Simulation summary

| formula | space group | functional | remark | result |
|---|---|---|---|---|
| Br$_{12}$Cs$_{5}$Sb$_{2}$ | C2/m, monoclinic | r²SCAN+rVV10 | - | E$_{f}$ -1.4 eV/atom |
| Al$_{3}$La$_{3}$RuSn$_{2}$ | P$\bar{6}$2m, hexagonal | r²SCAN | metallic, and in good metals electrons carry most of the heat | ratio of bulk modulus to shear modulus 1.65; longitudinal elastic wave velocity (v$_{l}$) 4.45 km/s; sound velocity v$_{T}$ (shear mode) 2.58 km/s; Debye-averaged speed of sound 2.86 km/s; Debye temperature 292 K; minimal lattice thermal conductivity (k$_{min}$) 0.63 W m⁻¹ K⁻¹ |
| Al$_{5}$CuLaRh | Imm2, orthorhombic | r²SCAN | - | plasma energy ħω_p 4.59 eV; RMS Fermi velocity 6.78 ×10⁵ m/s; figure of merit ρ$_{0λ}$ 16.6 ×10⁻¹⁶ Ω m²; smallest principal plasma frequency 4.13 eV; maximum Drude plasma frequency 4.98 eV; resistivity × MFP along the best axis 13.2 ×10⁻¹⁶ Ω m² |
| Ag$_{2}$CeK$_{2}$Se$_{4}$ | C2/m, monoclinic | r²SCAN+rVV10 shifted to the HSE06 gap | - | principal refractive index at 589 nm (axis nearly normal to the ab plane) 2.69; n (E ∥ b, λ = 589 nm) 2.80; refractive index at 589 nm in a direction 7° from the a axis 3.24 |
| La$_{4}$SbSe$_{2}$Te | Imma, orthorhombic | r²SCAN+rVV10 | - | λ$_{dip}$ (reflectance) 700 nm; reflectance at the dip 14 % |
| Cs$_{3}$H$_{5}$Mg | I4/mcm, tetragonal | r²SCAN | - | Mg–H nearest-neighbor distance 1.85 Å; Cs–H nearest-neighbor distance 3.06 Å |
| BHf$_{4}$In$_{2}$N | P$\bar{3}$m1, trigonal | r²SCAN | - | mean Bader basin volume V$_{Bader}$ of Hf 14.8 Å3; mean Bader basin volume V$_{Bader}$ of In 27.7 Å3; mean Bader basin volume V$_{Bader}$ of B 15.4 Å3; mean Bader basin volume V$_{Bader}$ of N 12.6 Å3 |
| YIr2Ge2 | I4/mmm | r²SCAN | - | unscreened Drude plasma frequency ħω_p 4.34 eV; minimum unscreened plasma energy over polarizations 3.59 eV; lowest plasmon excitation energy 17.29 eV; solar-weighted absorptance of an optically thick sample 48 %; luminous transmittance of a 10 nm thick film 32 %; hyperbolic bandwidth 0.00 eV |
| K3AcNp2Se6 | C2/m | r²SCAN+rVV10 shifted to the HSE06 gap | - | calculated offset of the absorption onset above the band gap 0.23 eV; energy at which direct absorption first reaches 10 per micrometre 2.15 eV; optical absorption coefficient for vertical transitions at a wavelength of 589 nm 8.0 per μm; ideal PCE at 0.5 μm absorber thickness (direct transitions only) 24.1 % |
| As$_{6}$HfPu$_{2}$Sr$_{3}$ | C2/m, monoclinic | r²SCAN+rVV10 | - | E_above_hull 6 meV atom⁻¹; cohesive energy (E$_{coh}$) 4.52 eV/atom; ρ$_{calc}$ 7.17 g cm⁻³; SOC-corrected formation energy -1.342 eV/atom |
| LiTe$_{3}$TlU | Cmcm, orthorhombic | r²SCAN+rVV10 | - | m$_{e}$* 5.10 mₑ |
| FPRuSr | P4/nmm, tetragonal | r²SCAN | - | ε′(633 nm) 13; imaginary part of the dielectric constant at a wavelength of 633 nm 13 |
| Hf$_{2}$PdPt$_{3}$ | P4mm, tetragonal | r²SCAN | - | 450 nm reflectance 39 %; 550 nm reflectance 38 %; 633 nm reflectance 42 %; 650 nm reflectance 43 % |
| Al$_{3}$Ni$_{2}$Y$_{5}$ | Cmcm, orthorhombic | r²SCAN | - | unscreened Drude plasma frequency ħω_p 2.00 eV; minimum unscreened plasma energy over polarizations 1.63 eV; lowest plasmon excitation energy 13.15 eV; plasmonic quality factor −ε$_{1}$/ε$_{2}$ at 633 nm 0.09; solar-weighted absorptance of an optically thick sample 44 %; luminous transmittance of a 10 nm thick film 29 % |
| Na$_{2}$Se$_{4}$SnZr | P2/m, monoclinic | r²SCAN+rVV10 | - | Zr–Se nearest-neighbor distance 2.69 Å; Sn–Se nearest-neighbor distance 2.90 Å; Na–Se nearest-neighbor distance 2.92 Å |
| O$_{6}$Pr$_{2}$RhSc | P2$_{1}$/c, monoclinic | r²SCAN | 4f levels left out | calculated bandgap energy 2.1 eV |
| BIr$_{2}$ | P6$_{3}$/mmc, hexagonal | r²SCAN | - | density of states at the Fermi level 0.60 per eV per atom |
| Mg5HfAu6 | Immm | r²SCAN | - | ε$_{2}$^inter(3 eV) 6.3; ε$_{2}$^inter(5 eV) 4.3 |
| shandite-type Ni$_{3}$Pb$_{2}$Se$_{2}$ | R$\bar{3}$m, rhombohedral | r²SCAN | - | ε$_{2}$^inter(3 eV) 12; ε$_{2}$^inter(5 eV) 9.7 |
| FeRhVZn | F$\bar{4}$3m, cubic | r²SCAN | metallic, and in good metals electrons carry most of the heat | ratio of bulk modulus to shear modulus 2.54; longitudinal elastic wave velocity (v$_{l}$) 5.50 km/s; sound velocity v$_{T}$ (shear mode) 2.79 km/s; Debye-averaged speed of sound 3.13 km/s; Debye temperature 399 K; minimal lattice thermal conductivity (k$_{min}$) 1.1 W m⁻¹ K⁻¹ |
| Br$_{6}$GaIn$_{2}$La | R3, rhombohedral | r²SCAN+rVV10 | - | calculated min. direct gap 2.97 eV |
| B$_{2}$O$_{6}$SrTe | R$\bar{3}$, rhombohedral | r²SCAN | - | rate of change of the band gap with pressure 5.6 meV/GPa; calculated ∂E$_{g}$/∂(ln V) -0.57 eV; calculated direct-gap volume deformation potential a$_{V}$ -0.57 eV; inverse volume compressibility 101 GPa |
| AlGaPtSc | C2/m, monoclinic | r²SCAN | - | calculated bandgap energy 0.0 eV |
| Au$_{4}$Ca$_{2}$Ga$_{3}$Sn | P$\bar{4}$m2, tetragonal | r²SCAN | - | density of states at the Fermi level with spin-orbit coupling 0.37 per eV per atom |
| Br$_{6}$CaSr$_{2}$ | P4$_{2}$/mnm, tetragonal | r²SCAN+rVV10 | - | E_above_hull 46 meV atom⁻¹; cohesive energy (E$_{coh}$) 4.00 eV/atom; ρ$_{calc}$ 3.50 g cm⁻³ |
| Y2Sc2C3 | C2/m | HSE | - | calculated bandgap energy 0.0 eV |
| HfMoNiTi | F$\bar{4}$3m, cubic | r²SCAN | - | Hf–Mo nearest-neighbor distance 2.73 Å; Hf–Ni nearest-neighbor distance 2.73 Å; Ti–Mo nearest-neighbor distance 2.73 Å |
| C$_{14}$H$_{15}$Br$_{2}$NO | P$\bar{1}$, triclinic | r²SCAN+rVV10 | - | effective mass of holes at 4° to the a-axis 1.6 mₑ; m$_{h}$* (17° from b*) 3.9 mₑ; hole effective mass at 17° from the normal to the ab plane 5.6 mₑ |
| Ca5Sn3 | I4/mcm | r²SCAN | - | closest Sn–Sn contact distance 2.86 Å; Ca–Sn nearest-neighbor distance 3.16 Å |
| Li2Ca3Al | P-3m1 | r²SCAN | - | absorption cross section per unit volume of a small sphere in water from 400 to 700 nm 40 μm²/μm³; absorption cross section per unit volume of a small sphere in water from 700 to 1350 nm 9.0 μm²/μm³ |
| Al$_{6}$Au$_{2}$Ga | Immm, orthorhombic | r²SCAN | - | Au 5d partial density of states at the Fermi level per eV per Au atom 0.029; Ga 4s partial density of states at the Fermi level per eV per Ga atom 0.028; Ga 4p partial density of states at the Fermi level per eV per Ga atom 0.19; Al 3p partial density of states at the Fermi level per eV per Al atom 0.16 |
| Gd2Cu(SeO3)4 | P21/c | r²SCAN+U | - | mean Bader basin volume V$_{Bader}$ of Gd 14.1 Å3; mean Bader basin volume V$_{Bader}$ of Cu 13.6 Å3; mean Bader basin volume V$_{Bader}$ of Se 17.3 Å3; mean Bader basin volume V$_{Bader}$ of O 13.8 Å3 |